Within r²SCAN, MgAg6Zn5 in Immm is found to have an elastic constant (C44) of 65.0 GPa, an elastic constant (C55) of 11.6 GPa and an elastic constant (C66) of 62.6 GPa.
Within r²SCAN, Sr2CuAsN in P21/m is found to have an elastic constant (C11) of 94.9 GPa, an elastic constant (C12) of 44.6 GPa, an elastic constant (C13) of 35.9 GPa, an elastic constant (C22) of 108 GPa, an elastic constant (C23) of 38.1 GPa and an elastic constant (C33) of 100 GPa.
Ta2FeNiSn2 in I-42d was studied in r²SCAN, where its elastic constant (C11) equals 318 GPa, its elastic constant (C12) equals 100 GPa, its elastic constant (C13) equals 101 GPa, its elastic constant (C33) equals 321 GPa, its elastic constant (C44) equals 82.1 GPa and its elastic constant (C66) equals 80.1 GPa.
MgPd8Cu2 in C2/m was studied in r²SCAN, where its elastic constant (C44) equals 79.2 GPa, its elastic constant (C55) equals 30.9 GPa, its elastic constant (C66) equals 83.9 GPa, its elastic constant (C15) equals -21.4 GPa, its elastic constant (C25) equals 8.9 GPa and its elastic constant (C35) equals 16.3 GPa.
Cs2Hg3Ge2S8 in P-1 was studied in r2SCAN+rVV10, where its elastic constant (C44) equals 9.3 GPa, its elastic constant (C55) equals 9.7 GPa, its elastic constant (C66) equals 9.2 GPa, its elastic constant (C14) equals 0.4 GPa, its elastic constant (C15) equals -3.9 GPa and its elastic constant (C16) equals 1.1 GPa.
Sr2AuBi2 in C2/m was studied in r2SCAN+rVV10, where its elastic constant (C46) equals 0.4 GPa.
Within r2SCAN+rVV10, Sr2Ca2BiSbO in I4mm is found to have an elastic constant (C11) of 98.7 GPa, an elastic constant (C12) of 31.4 GPa, an elastic constant (C13) of 23.3 GPa, an elastic constant (C33) of 88.1 GPa, an elastic constant (C44) of 28.2 GPa and an elastic constant (C66) of 51.9 GPa.
Within r²SCAN, Zr4Ni3Pt in Pmm2 is found to have an elastic constant (C44) of 87.1 GPa, an elastic constant (C55) of 12.1 GPa and an elastic constant (C66) of 77.5 GPa.
Within r2SCAN+rVV10, Ba2P3 in P21/c is found to have an elastic constant (C46) of 0.7 GPa.
Within r2SCAN+rVV10, Al3AsTe3 in Cm is found to have an elastic constant (C44) of 30.9 GPa, an elastic constant (C55) of 26.3 GPa, an elastic constant (C66) of 17.4 GPa, an elastic constant (C15) of -2.0 GPa, an elastic constant (C25) of 5.7 GPa and an elastic constant (C35) of -10.6 GPa.
Within r²SCAN, HfPd7 in Fm-3m is found to have an elastic constant (C11) of 227 GPa, an elastic constant (C12) of 168 GPa and an elastic constant (C44) of 97.4 GPa.
Within r²SCAN, NaAlP2S6 in Fdd2 is found to have an elastic constant (C44) of 21.3 GPa, an elastic constant (C55) of 7.1 GPa and an elastic constant (C66) of 17.6 GPa.
Within r²SCAN, Zr5Si2P2 in Cmce is found to have an elastic constant (C44) of 75.5 GPa, an elastic constant (C55) of 89.8 GPa and an elastic constant (C66) of 7.7 GPa.
Within r2SCAN+rVV10, Y2Se2S in Immm is found to have an elastic constant (C44) of 11.0 GPa, an elastic constant (C55) of 37.0 GPa and an elastic constant (C66) of 25.3 GPa.
Within r²SCAN, Au6Zn8In in R-3 is found to have an elastic constant (C15) of -6.0 GPa.
C14H14N4O4Zn in Cc was studied in r2SCAN+rVV10, where its elastic constant (C44) equals 3.4 GPa, its elastic constant (C55) equals 5.2 GPa, its elastic constant (C66) equals 4.9 GPa, its elastic constant (C15) equals -1.8 GPa, its elastic constant (C25) equals -1.9 GPa and its elastic constant (C35) equals -2.9 GPa.